Simulation summary

r2SCAN+rVV10 predicts that the reaction O-H* + AlMe3 → O-AlMe2* + CH4 (first ligand exchange) on SiO$_2$(101) in the α-cristobalite structure, with 2.4 trimethylsilyl ether (OSiMe3) groups and 2.4 OH per nm² (simulation cell of area 1.63 nm²) (remark: not checked against measurements; includes a rearrangement after desorption) has an energy of desorption of the volatile reaction product of -0.16 eV.